Computed values

Crystal; Space group; System; Theory; Remark; γ_surf [J/m^2]; expt.
Ni3 Sc3 Zn1 (132) surface; No. 63; without spin polarization; r2SCAN; -; 1.70; -
H1 P2 (40-1) surface; No. 12; -; r2SCAN+rVV10; -; 0.19; -
AgF; Pm-3m; (210) surface; r2SCAN; -; 0.49; -
In3 O6 Sn1 (21-34) surface; No. 148; -; r2SCAN; -; 0.64; -
Cu1 Ga3 Hf2 (111) surface; No. 8; -; r2SCAN+rVV10; -; 1.83; -
O2 Se1 Y2 (103) surface; No. 139; -; r2SCAN+rVV10; -; 1.04; -
Be1 Ho6 S5 (10-1) surface; No. 12; -; r2SCAN; -; 0.83; -
Mo (310) surface; -; -; r2SCAN; -; 3.36; Mo (bcc, Im-3m): mean surface energy 2.2 J/m²
Ge1 O4 Pb1 Sr1 (110) surface; No. 19; -; r2SCAN; perhaps lowered by a distortion; 0.77; -
Sr1 Zn5 (100) surface; No. 62; -; r2SCAN; -; 0.87; -
RbLa2Ti2TaO10; P4mm; (103) surface; r2SCAN; -; 1.05; -
NaIn2Ga; P4/mmm; (110) surface; r2SCAN+rVV10; -; 0.55; -
Al4 Ca1 Ta2 (110) surface; No. 139; -; r2SCAN; -; 1.62; -
As1 Au2 P2 (001) surface; No. 12; -; r2SCAN; -; 0.83; -
CoC6N6H3 (0001) surface; No. 162; without spin polarization; r2SCAN+rVV10; -; 0.40; -
Ag2 Hg1 Se3 Si1 Te1 (111) surface; No. 8; -; r2SCAN+rVV10; -; 0.38; -
Pb1 Sn1 Te2 (21-34) surface; No. 166; -; r2SCAN+rVV10; -; 0.38; -
Dy2 In1 Pd2 (100) surface; No. 127; -; r2SCAN; -; 1.33; -
As3 Be2 P1 Sn2 (11-1) surface; No. 5; -; r2SCAN; -; 0.86; -
Ti3P; P42/n; (100) surface; r2SCAN; -; 2.15; -
Co1 Ga5 Sc3 (140) surface; No. 38; -; r2SCAN; -; 1.42; -
Ra2 Sn1 (201) surface; No. 62; -; r2SCAN; perhaps lowered by a distortion; 0.48; -
Sb1 Te2 (0001) surface; No. 164; -; r2SCAN+rVV10; -; 0.20; -
InBi2Te; P4/mmm; (310) surface; r2SCAN+rVV10; -; 0.41; -